Calculated properties

DFT-r2SCAN gives PdRuNb$_6$ in Pm$\bar{3}$ a 400–700 nm absorption cross section per volume of a sphere in water in the small-particle limit of 9.6 μm²/μm³ and a 700–1350 nm absorption cross section per volume of a sphere in water in the small-particle limit of 2.5 μm²/μm³. r²SCAN+rVV10 gives TiAg$_2$Te$_3$ in C2/m an avg. Bader charge (Ag) of 0.07 e, an avg. Bader charge (Ti) of 1.50 e and an avg. Bader charge (Te) of -0.55 e. DFT-r2SCAN gives RhSc$_2$Si$_2$ in P4/mbm a position of the reflectivity dip of 650 nm and a dip reflectivity R$_{dip}$ of 44 %. DFT-r2SCAN predicts that Pd$_3$HfMg in Cm has an unscreened plasma frequency of 4.46 eV, an RMS Fermi velocity of 5.04 ×10⁵ m/s, a product of resistivity and mean free path of 13.2 ×10⁻¹⁶ Ω m², an ω$_p$,min of 4.24 eV, a plasma frequency along the direction where it is highest of 4.61 eV and a product of resistivity and electron mean free path along the most favourable axis of 12.3 ×10⁻¹⁶ Ω m². DFT-HSE06 gives Nb$_3$S$_4$ in C2/m a theoretical band-gap energy of 0.06 eV. When Nb3S4 (P63/m) is measured, the band gap is 0 eV (a metal, no gap). r²SCAN+rVV10 shifted to the HSE06 gap gives C$_6$H$_{12}$MgO$_{14}$P$_2$ in P$\bar{1}$ an optical absorption edge at 1 μm⁻¹ (direct transitions only) of 4.75 eV, a theoretical E$_{onset}$ − E$_g$ of 0.03 eV, an optical absorption edge at 10 μm⁻¹ (direct transitions only) of 4.92 eV, a direct contribution to the absorption coefficient at 589 nm of 0.00 per μm and an ideal PCE at 0.5 μm absorber thickness (direct transitions only) of 0.0 %. r²SCAN+rVV10 gives ZrLa$_4$N$_4$ in R$\bar{3}$m a number of 5d electrons per lanthanum atom in filled states of 1.7, a DOS-weighted average of E − E$_F$ over occupied La 5d states of -2.55 eV, a number of 4f electrons per lanthanum atom in filled states of 0.2, a DOS-weighted average of E − E$_F$ over occupied La 4f states of -2.47 eV, a number of 4d electrons per zirconium atom in filled states of 2.1 and a DOS-weighted average of E − E$_F$ over occupied Zr 4d states of -3.55 eV. r²SCAN+U+rVV10 gives CoMn2Br6 in C2/m a size of the Mn NMR quadrupolar coupling C$_Q$ of 22.1 MHz and a frequency of the uppermost Mn NQR line of 6.64 MHz. r²SCAN+rVV10 predicts that monoclinic BaCa₂Se₄Sr in P2/m has an electron band mass of 0.44 m_0. r²SCAN+rVV10 predicts that In$_2$PbI$_2$Br$_2$ in C2/m has an in-plane effective electron mass m*$_e$,∥ of 0.46 m_0, an electron DOS mass m$_{de}$ of 0.86 m_0, an effective density of states in the conduction band at 300 K of 2e+19 cm⁻³, an energy of the next conduction band above the lowest one of 1.11 eV, a hole effective mass m$_h$* of 0.67 m_0 and a hole mass m$_h$ along the layers of 0.55 m_0. DFT-r2SCAN gives Ba3Ga3N5 in C2/c a number of 5p electrons per barium atom in filled states of 5.9, an occupied Ba 5p band center relative to the valence band maximum of -12.34 eV, a number of 4s electrons per gallium atom in filled states of 0.8, an occupied Ga 4s band center relative to the valence band maximum of -7.22 eV, a number of 4p electrons per gallium atom in filled states of 1.1 and an occupied Ga 4p band center relative to the valence band maximum of -3.02 eV. DFT-r2SCAN gives Yb2Ni12As7 in P-6 an avg. Bader charge (Yb) of 1.45 e, an avg. Bader charge (Ni) of 0.05 e and an avg. Bader charge (As) of -0.51 e.